DFT results

* MoB₂(10-14) [R-3m] on ZnS(10-10) [P6₃mc]: r2SCAN+rVV10 d_min (film–substrate) 1.92 Å, interface dipole potential step ΔV -0.113 eV
* NaBr(110) [Fm-3m]/AgAlO₂(10-10) [P6₃/mmc], coincidence cell 2: r2SCAN+rVV10 with HSE06 band edges hole barrier from NaBr into AgAlO₂ -0.615 eV, electron barrier from AgAlO₂ into NaBr 1.85 eV
* MgCl₂(0001) [P-3m1]/ScCl₃(0001) [R-3]: r2SCAN+rVV10 with HSE06 band edges hole barrier from MgCl₂ into ScCl₃ -0.0999 eV, electron barrier from ScCl₃ into MgCl₂ 1.75 eV
* Ar(110) [Fm-3m] on BaZnF₄(010) [Cmc2₁]: r2SCAN+rVV10 interface separation energy 0.126 J/m^2, d_min (film–substrate) 3.25 Å, interface dipole potential step ΔV -0.0929 eV